Simulation summary

When Mg segregant at the Σ11 (332)[1-10] STGB in fcc Cu (one solute per 1.20 nm² of boundary area) is calculated with RPBE (remark: the same calculation in r2SCAN missed its lab check), the segregation energy from a substitutional site in bulk Cu (negative if bound) (most stable site) is -0.41 eV.